First-principles data

Q: What does LDA give for orthorhombic Ga2SeS (110) (space group #31) (10.4 Å thick film) (remark: doubtful: it includes the strain energy of another functional's geometry)?
A: The surface energy is 0.64 J/m2.

Q: What does r2SCAN+D3(BJ) give for a two-dimensional crystal of rhombohedral BiSbSTe2 (space group #160) (3 ML) (remark: doubtful)?
A: The ionization potential is 3.98 eV.

Q: What does PBEsol give for trigonal SnGe3 (space group #156)?
A: The lattice constant a is 4.153 Å, the lattice constant c is 6.876 Å, the density is 5.443 g/cm³, the mean distance to the nearest neighbour is 2.511 Å and the shortest distance between two atoms other than H is 2.468 Å.

Q: What does PBEsol give for cubic Mg4TeSe3 (space group #215)?
A: The lattice constant a is 6.061 Å.

Q: What does PBE give for a neutral vacancy on the S sublattice (VS) (site 2 of 3) in trigonal ZnCd3S3Se (space group #156) (32-atom simulation cell)?
A: The mean outward shift of the defect site's first shell of neighbours is -0.235 Å and the largest shift of a host atom is 0.690 Å.

Q: What does r2SCAN give for the (111) surface of L12 Pd3Sn (space group Pm-3m) (11.5 Å film)?
A: The surface energy is 1.27 J/m2.

Task: estimate the WC result for a neutral Cu-on-P antisite in CaCuP (space group P63/mmc) (24-atom cell, from the pure elements) (remark: doubtful: it includes the strain energy of another functional's geometry).
Answer: formation energy 3.10 eV

Q: What does PBE give for a Ge atom occupying a N lattice site (GeN) (next to 4 Al and 2 Sc) in monoclinic AlScN2 (space group #12) (on 1 of 16 sublattice sites) (remark: doubtful)?
A: The net spin moment of the cell is 0.332 μB and the largest spin moment on one atom is 0.177 μB.

Task: estimate the LDA result for orthorhombic Ta3CN2 (010) (space group #38) (13.7 Å thick film).
Answer: work function 4.48 eV

Q: What does PET-MAD-S 1.6 (machine-learned potential) give for trigonal Ga2InCu3S3Se3 (space group #157)?
A: The transverse speed of sound in a polycrystal is 2.129 km/s and the elastic Debye temperature is 256.8 K.

Task: estimate the HSE06 result for a two-dimensional crystal of rhombohedral Sb2SeTe2 (space group #160) (2 ML) (remark: doubtful).
Answer: electron affinity 4.92 eV

Q: What does PBEsol give for orthorhombic MoTi3N2 (100) (space group #44) (8.3 Å thick film) (remark: doubtful: it includes the strain energy of another functional's geometry)?
A: The surface energy is 2.17 J/m2.

Task: estimate the r2SCAN result for monoclinic Ti2SiGe3 (100) (space group #5) (8.7 Å thick film).
Answer: work function 4.30 eV

Q: What does r2SCAN give for Cd3HgZnTe5 (space group Cm) (remark: doubtful: it includes the strain energy of another functional's geometry)?
A: The formation energy is -0.48 eV/atom.

Q: What does PET-OMat-S+D3(BJ) (machine-learned potential) give for TaNbSb2 (space group Imm2)?
A: The formation energy is -0.08 eV/atom.

Q: What does PET-OMAD-S (machine-learned potential) give for a neutral S-on-Te antisite in Ge3SSeTe (space group P3m1) (24-atom cell, from the pure elements)?
A: The formation energy is -0.39 eV.